compound	space group	functional	computed E$_{onset}$ − E$_g$ [eV]	photon energy at which the direct absorption coefficient reaches 10 μm⁻¹ [eV]	α$_{direct}$ at λ = 589 nm [per μm]	limiting efficiency of a 0.5-micrometre-thick solar cell based on the direct absorption spectrum [%]
Au2 Cs2 Te4 Ti1	C222, no. 21	r²SCAN+rVV10 shifted to the HSE06 gap	0.59	2.10	10	15.5
Cl8 Cu1 Hg2 Rb3	P-3m1, no. 164	r²SCAN+rVV10 shifted to the HSE06 gap	0.19	2.59	2.9	23.4